Simulation summary

ScCu2O4 in No. 131; r2SCAN meta-GGA; formation energy -1.60 eV per atom
L21 AlMnAu2; r2SCAN meta-GGA; density 12.26 g/cm³; energy above competing phases 11 meV/atom; cohesive energy 3.79 eV/atom; states at Fermi level 0.36 per eV per atom
Ni3CoY4Sb4 in No. 215, double counting: fixed, kelvin: 600; PBEsol+DMFT at 600 K with a fixed double counting; magnetic ions' share of the states at the poorer edge of the gap by DMFT, taken as 0 if there is no gap or a wide band sets it 0.0 %
Mn3K2S4 in No. 72; r2SCAN meta-GGA; density 2.76 g/cm³; cohesive energy 3.77 eV/atom [experiment: Mn3K2S4 (orthorhombic): density = 2.85 g/cm³ (single crystal, pycnometry)]
Al3B2P5O20 in No. 1; DD-r2SCANH; calculated band gap 11.09 eV
Li2Co2P3O11 in No. 1; r2SCAN+U; volume 12.3 Å³ per atom
NaCs2Cl3 in No. 194; r2SCAN+rVV10; volume 37.9 Å³ per atom
KNa2BP2 in I4/mmm; r2SCAN+rVV10; formation energy -0.47 eV per atom
BaSnF6 in R-3; DFT (PBE); density 4.87 g/cm³; energy above competing phases -136 meV/atom; cohesive energy 4.57 eV/atom
Pb5MgLi2 in No. 12; r2SCAN meta-GGA; volume 26.7 Å³ per atom
NbNa5O5 in No. 15; r2SCAN meta-GGA; density 3.13 g/cm³; energy above competing phases -3 meV/atom; cohesive energy 4.51 eV/atom
Ga2Ru in No. 180; DFT (PBE); density 9.22 g/cm³; energy above competing phases 21 meV/atom; cohesive energy 4.37 eV/atom; states at Fermi level 0.016 per eV per atom
VMnPb2O6 in No. 8; r2SCAN+U+rVV10; density 8.35 g/cm³; energy above competing phases 83 meV/atom
MnTmGe in No. 129; r2SCAN meta-GGA; density 8.57 g/cm³; energy above competing phases 8 meV/atom; states at Fermi level 0.49 per eV per atom
InF (indium(I) fluoride) in No. 225; DFT (PBE); calculated band gap 1.11 eV
PtPb2O6 in No. 58, ISPIN = 1; r2SCAN meta-GGA; density 9.10 g/cm³; cohesive energy 3.97 eV/atom